DFT results

With HSE06, we obtain for Al on Zr's site in HfZrO4 in Pc (polar orthorhombic phase, Hf and Zr in alternate (001) planes, charge +1, spin 1, about C1 symmetry, nucleus: O with 1 Al at 1.95 Å, 1 Zr at 2.05 Å and 1 Hf at 2.19 Å, 2.4 Å from the atom with the most spin) (remark: a lower, rearranged state exists) an isotropic ¹⁷O hyperfine coupling a of -16.4 MHz, an axial ¹⁷O hyperfine coupling b (A∥ = a + 2b) of -9.87 MHz, a quadrupole coupling eQVzz/h of ¹⁷O of -1.92 MHz, a field-gradient asymmetry η of 0.58, a net spin on the atom (in its Voronoi cell) of 0.156 electrons and a net s spin on the atom (in its PAW sphere) of 0.005 electrons.